Simulation summary

CuNiF₄ [Cmmm, #65] by r2SCAN+U => V_zz(Cu) 30.3 ×10²¹ V/m², η_Q(Cu) 0.16, modulus of the copper nuclear quadrupole coupling e²Qq/h 161 MHz, highest nuclear quadrupole resonance frequency of copper 80.9 MHz, V_zz(Ni) -4.82 ×10²¹ V/m², η_Q(Ni) 0.02
Yb2ScNbO6 [Fm-3m] by r²SCAN => average net Bader charge per Yb atom 1.71 e, average net Bader charge per Sc atom 2.07 e, average net Bader charge per Nb atom 2.82 e, average net Bader charge per O atom -1.39 e